- rearranged form of amorphous InGaZnO4 with OH, recoil ejection of Zn from the surface, kick along the outward normal to the Zn atom, which has 4 Zn-O bonds to the surface and lies 1.66 Å below the highest atom, 1.16 nm² cell at 0 K: r2SCAN (remark: not checked against measurements; a learned potential made the glass) frozen-atom removal energy (to take neutral Zn far away with every atom frozen) 8.35 eV
- aminated monoclinic HfO2(001), with 3.8 bridging NH2 and 3.8 bridging OH per nm², then modified (NH2 replaced by Br: 2.8 per nm²), recoil ejection of Br from the surface, outward normal impulse on the bromine atom, bound to the surface via 2 hafnium neighbors and recessed 0.15 Å from the highest atom, 1.06 nm² simulation cell at 0 K: r2SCAN+rVV10 on r2SCAN geometries (remark: not checked against measurements) frozen-atom removal energy (to take neutral Br far away with every atom frozen) 5.08 eV
- hydrogen-terminated Si0.5Ge0.5 (100)-(2×1) with singly capped dimer atoms, modified by adding 4.9 × 10¹⁴ cm⁻² of HCl, recoil ejection of SiHCl2 from the surface, outward momentum normal to the surface imparted to the entire SiHCl2 moiety, attached via 1 Si–Ge bond with its Si lying 2.42 Å beneath the topmost atom, 1.22 nm² simulation cell, 0 K: RPBE on r2SCAN geometries (remark: not checked against measurements) frozen-atom removal energy (to take neutral SiHCl2 far away with every atom frozen) 1.61 eV
- HF-treated Si(111) (starting termination of one H per top Si, uptake of 5.2 HF per nm²), recoil ejection of F from the surface, PKA: outermost F with 1 F–Si bond to the surface, direction: outward normal, cell: 1.15 nm², temperature: 0 K: PBEsol on r2SCAN geometries (remark: the same calculation in r2SCAN missed its lab check on differences between elements' cohesive energies) frozen-atom removal energy (to take neutral F far away with every atom frozen) 7.08 eV